bare WC(0001), ending in W versus amorphous SiO2 with 4.1 OH per nm², initial uptake of (cyclopentadienyl)tris(dimethylamido)hafnium with no inhibitor, precursor pressure at the surface 10 Pa / transition-state theory on r2SCAN+rVV10 (no better than guessing on published processes) (remark: this method missed its lab check on sticking probabilities; first steps on ideal surfaces, not a film's selectivity; one patch of a glass that a learned potential made; the slab has a lower form; this approach missed its lab check on selectivity; uptake on WC(0001) may be too high) / log10 of the uptake rate on WC(0001) over that on SiO<sub>2</sub> at 150 °C 0.0 / log10 of the uptake rate on WC(0001) over that on SiO<sub>2</sub> at 250 °C 0.0 / log10 of the uptake rate on WC(0001) over that on SiO<sub>2</sub> at 350 °C 0.0